Computed values

Cu₂AlBSe₄ (space group I-4), uniaxial strain ∥ [001]: +1.5% by DFT-PBEsol -> strain energy per atom 0.932 meV per atom, tension-positive uniaxial stress 1.076 GPa